First-principles data

compound & system & method & remark & result \\
\hline
cyclo[C(CHCH$_{2}$)CHCHCHCH] surface species on rhodium (100) & - & optB88-vdW//rev-vdW-DF2 & the same calculation in rev-vdW-DF2 missed its lab check & formation energy (against CH4(g) and H2(g)) 4.55 eV \\
interstitial B atom in the vicinity of the SiO$_{2}$/Si$_{3}$N$_{4}$ interface & 1.1 Å into the amorphous Si3N4 from interface 2, bonded to 1 N + 2 O at charge +3, bonded to 1 N + 1 O + 1 Si at charge -1, Fermi level at the VBM of amorphous Si3N4, against α-rhombohedral B & r2SCAN meta-GGA & one site in one model; includes a wider rearrangement of the stack; not converged with the cell's size; not checked against measurements & formation energy (charge -1) 3.37 eV \\